Within HSE06 hybrid DFT, a Co_Al center (site 2 of 2) in D022 NbAl3 (1 in every 27 substituted) is found to have a substitution energy of 0.89 eV.
A W_Ru center (next to 2 Al, 2 Rh, 4 Ru and 6 Ti) in Ti2Ru3RhAl2 in Pmm2 (1 in every 12 substituted) was studied in OFR2 (remark: doubtful: it includes the strain energy of another functional's geometry), where its substitution energy equals 2.40 eV.